DFT results

## C (space group Fd-3m), Al on C's site next to Mg on C's site, charge 0, spin 1/2, about Cs symmetry, nucleus: C with 3 C at 1.50 to 1.53 Å and 1 Al at 1.93 Å, with the most spin, mean of 2 alike
DD-PBE0 on HSE06 geometries results
A$_{iso}$(¹³C): 61.7 MHz
axial component b of the carbon-13 hyperfine tensor (A∥ = a + 2b): 27.2 MHz
Voronoi atomic spin population ρ: 0.229 electrons

## 4H-silicon carbide, Sc–F complex (Sc$_\text{Si}$–F$_\text{C}$), 4H polytype, charge +1, spin 1/2, on the hexagonal site of C and the quasi-cubic site of Si, about Cs symmetry, nucleus: C with 4 Si at 1.85 to 1.91 Å and 1 Sc at 2.94 Å, 1.85 Å from the atom with the most spin
DD-PBE0 on HSE06 geometries results
A$_{iso}$(¹³C): 25.9 MHz
axial component b of the carbon-13 hyperfine tensor (A∥ = a + 2b): 7.17 MHz
Voronoi atomic spin population ρ: 0.073 electrons

## m-zirconia, Hf–C complex (Hf$_\text{Zr}$–C$_\text{O}$), charge +1, spin 1/2, on the O site with 3 Zr at a mean 2.09 Å, about C1 symmetry, nucleus: C with 1 O at 1.44 Å, 1 Zr at 2.15 Å and 1 Hf at 2.22 Å, part of the defect and with the most spin
DD-PBE0 on HSE06 geometries results
A$_{iso}$(¹³C): 79.7 MHz
axial component b of the carbon-13 hyperfine tensor (A∥ = a + 2b): 62.1 MHz
Voronoi atomic spin population ρ: 0.699 electrons